First-principles data

Formula, Space group, System, Theory, Remark, Result
tetragonal polymorph of HfO2 (P42/nmc) with 6.25% of its cation sites taken by La and 6.25% by P, -, "cell and ions relaxed to zero stress, single Hf28La2P2O64 SQS cell", r2SCAN+rVV10, "the tetragonal cell is distorted, and is tetragonal only on average; the cell is held, and may deform if free", effective polar phonon frequency 167 cm-1
H/Si(111) (initially one H atop each surface Si) with 1.7 × 10¹⁴ cm⁻² of added HF, -, "recoil ejection of F from the surface, kick along the outward normal to the F atom, which has 1 F-Si bond to the surface and lies 0.10 Å below the highest atom, 1.15 nm² cell at 0 K, one trajectory after a recoil of 4.324 eV, the departing fragment being the kicked atoms with any ligands that hung on them, less any that have broken away", r2SCAN molecular dynamics, "may be off, as the trajectory didn't conserve energy well", rise of the departing fragment (at 8.28 fs) 0.53 Å; rise of the departing fragment (at 17.27 fs) 1.01 Å; rise of the departing fragment (at 35.27 fs) 1.51 Å; rise of the departing fragment (at 56.27 fs) 2.02 Å; rise of the departing fragment (at 101.27 fs) 2.52 Å; rise of the departing fragment (at 218.27 fs) 3.01 Å
titanium nitride (TiN), Fm-3m, "cleavage along a (100) plane doped with Ni at Ti sites, 2.79 Ni/nm² (1 per 4 in-plane primitive cells), charge-neutral cell, cleaved between planes 2.12 Å apart, Ti and N in the outermost layer of both faces", r2SCAN meta-GGA, -, traction (at a rigid opening of 2.2 Å) 2.74 GPa
Ni at the Σ17 (410)[001] symmetric tilt grain boundary in fcc Cu, -, "substituting on the most open Cu site, one solute atom per 0.79 nm²", r2SCAN meta-GGA, this method missed its lab check, segregation energy from a substitutional site in bulk Cu (negative if bound) 0.25 eV
"fluorinated monoclinic HfO2(-111), with 18.3 F per nm²", -, "C atom (bonded to 3 H and C) of intact adsorbed AlMe2(OiPr), coverage 0.76 per nm²", PBEsol ΔSCF on r2SCAN+rVV10 geometries, "its lab check passed, but had no case like this; the surface is metastable, as it has a lower form; a bond of the surface opens", "core-level C 1s binding energy (from the vacuum level of the adsorbate-free surface, calibrated to one measured line) 291.83 eV"
α-cristobalite SiO2(101) with 4.9 single silanols per nm², -, "reaction O-InMe(dmp)* + O3 → O-In(dmp)(OOOMe)* (oxidant's insertion; following O-H* + InMe2(dmp) → O-InMe(dmp)* + CH4; the grafted In is bonded to one O of the surface; dmp = 3-dimethylaminopropyl), 1.63 nm² cell", r2SCAN+rVV10, -, zero-point correction to the reaction energy (from the separated reactants to the product) 0.16 eV
gaseous RuCpEt, -, name: (cyclopentadienyl)(ethyl)ruthenium, binary-encounter-Bethe (BEB) theory on G0W0 levels//ωB97X-D3(BJ), not checked against measurements, peak total electron-impact ionization cross section 26.9 Å²; electron energy at the peak of the ionization cross section 69 eV
"Si2H6(ads) → SiH3SiH2(ads) + H(ads) on Si-terminated CoSi2(111), iPr-amd-precovered at 1.3 nm⁻²", -, "1.49 nm² cell, iPr-amd: N,N'-diisopropylacetamidinate", rev-vdW-DF2, not checked against measurements, reaction energy (each species adsorbed separately) -0.92 eV